First-principles data

When C7H6Cl2N2S (P-1, #2) is calculated with r2SCAN+rVV10, the conduction-band effective mass at 21° from the a axis is 2.3 m₀, the electron mass 16° off the [110] direction is 5.0 m₀ and the effective mass of electrons at an angle of 11° to the normal of the ab plane is 19 m₀.
We ran r2SCAN on Sr2CdZnO2Se2 (P3m1, #156) and found that its electron eff. mass (ab plane) is 0.20 m₀ and its electron effective mass me* along the c direction is 0.32 m₀.
We ran r2SCAN+U on ZnCrP2O7 (P-1, #2) and found that its b-axis electron effective mass is 1.1 m₀.
When Rb2CdZnP2 (P-6m2, #187) is calculated with r2SCAN+rVV10, the electron eff. mass (ab plane) is 0.091 m₀ and the electron effective mass me* along the c direction is 0.41 m₀.
When BiCuS3 (Pnma, #62) is calculated with r2SCAN, the b-axis electron effective mass is 0.11 m₀, the electron mass parallel to the a-axis is 2.7 m₀ and the electron effective mass me* along the c direction is 2.9 m₀.
When C19H15F3N2 (P-1, #2) is calculated with r2SCAN+rVV10, the electron mass 19° off the [1−10] direction is 5.4 m₀, the electron mass 13° off the [110] direction is 7.4 m₀ and the effective mass of electrons at an angle of 12° to the normal of the ab plane is 14 m₀.
We ran r2SCAN+rVV10 on Rb2KHg2Cl7 (I4/mmm, #139) and found that its electron eff. mass (ab plane) is 0.32 m₀ and its electron effective mass me* along the c direction is 1.6 m₀.
When SrCdAsI (R-3m, #166) is calculated with r2SCAN+rVV10, the electron eff. mass (ab plane) is 0.11 m₀.
We ran r2SCAN+rVV10 on TlMgScCl6 (P-31c, #163) and found that its electron eff. mass (ab plane) is 7.2 m₀ and its electron effective mass me* along the c direction is 4.4 m₀.
We ran r2SCAN+U+rVV10 on Tl2TiCl5 (Pmmm, #47) and found that its electron mass parallel to the a-axis is 4.6 m₀, its electron effective mass me* along the c direction is 28 m₀ and its b-axis electron effective mass is 37 m₀.
When C4H8Cl3MnN (Cmc2_1, #36) is calculated with r2SCAN+rVV10, the electron mass parallel to the a-axis is 6.9 m₀.
We ran r2SCAN on Ca2ZrTiSi2O10 (P-1, #2) and found that its electron mass parallel to the a-axis is 2.1 m₀.
We ran r2SCAN on strontium gallate (SrGa2O4) (P2_1/c, #14) and found that its b-axis electron effective mass is 0.37 m₀, its effective electron mass along c* is 0.37 m₀ and its electron mass parallel to the a-axis is 0.40 m₀.
When Rb2KVS4 (Pmmn) is calculated with r2SCAN+rVV10, the electron mass parallel to the a-axis is 1.1 m₀, the b-axis electron effective mass is 2.3 m₀ and the electron effective mass me* along the c direction is 2.5 m₀.
When C13H13F3O2 (P-1) is calculated with r2SCAN+rVV10, the conduction-band effective mass at 19° from the a axis is 14 m₀ and the electron mass 4° off the [1−10] direction is 39 m₀.
We ran r2SCAN+rVV10 on Cs6H2ClF3 (C2/m, #12) and found that its b-axis electron effective mass is 0.67 m₀, its electron mass 19° off the [10−1] direction is 0.84 m₀ and its electron mass 22° off the [101] direction is 0.98 m₀.